First-principles data

CsRbLi2Mg2O4 (space group No. 8) by hybrid DFT (HSE06) (remark: doubtful: it includes the strain energy of another functional's geometry) => energy relative to the composition-weighted average of CsLiMgO2 and RbLiMgO2 in their C2/m forms 3.833 meV atom⁻¹